First-principles data

an N DB with three Ga back bonds near the Si$_3$N$_4$/GaN interfaces on the polar faces (0.9 Å into the GaN from interface 2, the N face, (000-1), of GaN against Si3N4, total charge 0, reaction: N• + H2 → N-H + H) was studied in HISS (remark: one path at one site in one model; the released atom ends up bonded, not free; an end point may not be fully relaxed; more than one step, with one saddle converged; not checked against measurements), where its energy of the transition state relative to the neutral dangling bond alone and H2 in the gas equals 0.48 eV.

Within r2SCAN+rVV10, a Si dangling bond (backed by three Si) near the interface of SiO2 on Si(001) (model 3) (0.8 Å into the Si from interface 2, total charge 0, reaction: Si• + H2 → Si-H + H) (remark: one path at one site in one model; a doubtful saddle; no saddle lies above both ends; the same calculation in HSE06 missed its lab check) is found to have an energy of the transition state relative to the neutral dangling bond alone and H2 in the gas of 1.23 eV.

an N DB with three Ga back bonds near the SiO$_2$/GaN interfaces on the polar faces (0.8 Å into the GaN from interface 2, the N face, (000-1), of GaN against SiO2, total charge 0, reaction: N• + H2 → N-H + H) was studied in RPBE (remark: one path at one site in one model; a higher saddle may be missing; not checked against measurements), where its energy of the transition state relative to the neutral dangling bond alone and H2 in the gas equals 0.98 eV.